DFT results

Calculations on a surface Ti atom (bonded to 2 H and 8 Si, and to C of the adsorbate; level with the adsorbate-free surface's top heavy atom) beside reacted Sn(NMe2)4 (split into C2H6NSn (on Si and Ti), 2 × C2H6N (on Ti) and C2H6N (on Si)) on bare (001) surface of C54-TiSi2 (adsorbate coverage of 0.64 per nm²) with r²SCAN+rVV10 (remark: the thin slab distorts; the surface is metastable, as it has a lower form; other products may be lower) yield a shortest bond length Ti-H of 2.13 Å, a longest bond length Ti-H of 2.20 Å, a shortest bond length Ti-Si of 2.58 Å, a longest bond length Ti-Si of 2.86 Å and a bond length Ti-C (to the adsorbate) of 2.61 Å.